N,F-codoped polar orthorhombic HfO2 (Pca2_1) with N on 3.12% and F on 3.12% of the anion sites, zero stress, Hf32O60N2F2 supercell, lowest-energy unconstrained polarization switching path found for 32 formula units
functional: HSE06 on r²SCAN+rVV10 geometries
theoretical band-gap energy (at the transition state): 5.54 eV

polar orthorhombic (Pca21) ZrO2 with Ba on 3.12% of the cation sites and Nb on 6.25% of the cation sites, stress-free, one quasi-random Zr29Nb2BaO64 cell
functional: HSE06 on r²SCAN+rVV10 geometries
remark: not checked against measurements
theoretical band-gap energy (counting any defect levels): 4.39 eV

polar orthorhombic Hf0.5Zr0.5O2 (space group 29) with cation-site Ba at 3.12% and compensating O vacancies on 1.56% of the O sublattice, on a (001) polar-phase template at -3% epitaxial strain, in its own energetically favored orientation, one Zr16Hf15BaO63 quasirandom configuration
functional: DFT-PBEsol
remark: not checked against measurements
theoretical band-gap energy (counting any defect levels): 3.84 eV

antipolar orthorhombic (Pbca) ZrO2 with Zn on 3.12% of the cation sites and compensating vacancies on 1.56% of the O sites, clamped to the polar phase's (001) plane at -2% biaxial strain, in its own lowest orientation, one quasi-random Zr31ZnO63 cell
functional: DFT (LDA)
remark: not checked against measurements
theoretical band-gap energy (counting any defect levels): 3.51 eV

Al,Cl-codoped polar orthorhombic ZrO2 (Pca2₁) with Al on 3.12% of cation sites and Cl on 1.56% of anion sites, stress-free, one Zr31AlO63Cl SQS, most favourable unconstrained ferroelectric reversal path identified in a cell of 32 f.u.
functional: HSE06 on r²SCAN+rVV10 geometries
theoretical band-gap energy (at the transition state): 5.67 eV

wurtzite GaN with In on 8.33% of the cation sites, (0001) film at -3% biaxial strain, one quasi-random Ga44In4N48 cell, lowest unconstrained path found for polarization reversal in 48 formula units
functional: HSE06 on r²SCAN+rVV10 geometries
theoretical band-gap energy (at the transition state): 3.03 eV

coherent, periodic multilayer of rock-salt-type MgO and ZnO with layers parallel to (001), I4/mmm phase, 2/1 cation-layer periodicity, no external stress
functional: DD-PBE0 on r²SCAN+rVV10 geometries
remark: not checked against measurements
theoretical band-gap energy: 5.23 eV

layered hexagonal (held flat) GaN with Be on 4.17% of the cation sites and Sn on 4.17% of the cation sites, stress-free, one quasi-random Ga44Be2Sn2N48 cell
functional: HSE06 on r²SCAN+rVV10 geometries
remark: this method missed its lab check
theoretical band-gap energy (counting any defect levels): 2.56 eV

AlN in the flat-layer P6_3/mmc-type hexagonal structure (planarity imposed), cation sites 6.25% occupied by Hf and 2.08% vacant for charge neutrality, +2% biaxial strain relative to the wurtzite phase's (0001) plane, one Al44Hf3N48 SQS cell
functional: r²SCAN+rVV10
remark: the same calculation in HSE06 missed its lab check
theoretical band-gap energy (counting any defect levels): 3.21 eV

polar orthorhombic (Pca21) ZrO2 with Y on 6.25% of the cation sites and H on 3.12% of the anion sites, stress-free, one quasi-random Zr30Y2O62H2 cell
functional: DFT-HSE06
remark: not checked against measurements
theoretical band-gap energy (counting any defect levels): 5.50 eV

parallel bilayer of H-WTe2 on PtS2 in AbC AbA stacking, stacking written from the bottom layer up, anion sites capitalized, lattice mismatch fully accommodated by strain
functional: optB86b-vdW
remark: not checked against measurements
theoretical band-gap energy: 0.55 eV

periodic (001) heterostructure of alternating BaTiO3 and BaSnO3 perovskite layers, 1/1 period, free-standing, space group No. 38 (Amm2)
functional: DD-PBE0 on r²SCAN+rVV10 geometries
remark: not checked against measurements
theoretical band-gap energy: 4.12 eV

layered hexagonal (held flat) ZnO with Mn on 16.7% of the cation sites, stress-free, one quasi-random Zn40Mn8O48 cell
functional: HSE06 on r²SCAN+rVV10 geometries
remark: this method missed its lab check; a structure has almost no gap, so the k-mesh may be too coarse
theoretical band-gap energy (counting any defect levels): 0.90 eV

rs-Al0.67Sc0.33N with 2.08 cation% Zn and 2.08 cation% Hf, fully relaxed, single Al30Sc16HfZnN48 SQS
functional: DFT-r2SCAN
remark: the same calculation in HSE06 missed its lab check
theoretical band-gap energy (counting any defect levels): 1.64 eV

perovskite cell of 8 BaZrO3 units with 2 of its zirconium atoms replaced by hafnium, one quasi-random cell, stress-free, space group Cmcm
functional: HSE06 on r²SCAN+rVV10 geometries
remark: not checked against measurements; its symmetry isn't settled
theoretical band-gap energy: 4.81 eV

Al0.75Sc0.25N in the flat-layer P6_3/mmc-type hexagonal structure (planarity imposed), cation sites 6.25% occupied by Zr and 2.08% vacant for charge neutrality, -1% biaxial strain relative to the wurtzite phase's (0001) plane, one Al32Sc12Zr3N48 SQS cell
functional: DFT-PBEsol
remark: the same calculation in HSE06 missed its lab check
theoretical band-gap energy (counting any defect levels): 1.50 eV

TiO2 in the rutile structure with Ti partially replaced by Lu and Ta (1 and 1, respectively, in 16 formula units), most stable of the configurations tested, unstressed, monoclinic Cm
functional: HSE06 on r²SCAN+rVV10 geometries
remark: not checked against measurements; the rutile cell can't hold a distortion that may lower it; 4f levels left out
theoretical band-gap energy: 3.37 eV

wurtzite-phase AlN in which 12.5% of the cations are replaced by magnesium and 12.5% by hafnium, with the substituents filling neighboring basal cation layers one by one, zero stress, Al36Mg6Hf6N48 supercell, lowest-energy unconstrained polarization switching path found for 48 formula units
functional: HSE06 on r²SCAN+rVV10 geometries
theoretical band-gap energy (at the transition state): 3.55 eV

an antiparallel bilayer of GaSe-type AlSe on GaSe in AbbA BaaB stacking, sites lettered from the bottom, anions in capitals, strained to a common lattice
functional: HSE06 on r²SCAN+rVV10 geometries
remark: not checked against measurements
theoretical band-gap energy: 2.31 eV

bilayer of α-In2Se3-type Al2Te3 (fourfold side down) on α-In2Se3-type Al2Te3 (fourfold side up) in AcBbA CbBaC stacking, stacking listed bottom to top, anions in uppercase
functional: optB86b-vdW
remark: not checked against measurements
theoretical band-gap energy: 0.77 eV

(Ca, Hf) co-doped layered hexagonal AlN with 8.33% Ca and 8.33% Hf on the cation sites, layers held flat, +1% biaxial strain relative to the wurtzite phase's (0001) plane, one Al40Ca4Hf4N48 SQS cell
functional: r²SCAN+rVV10
remark: the same calculation in HSE06 missed its lab check
theoretical band-gap energy (counting any defect levels): 2.18 eV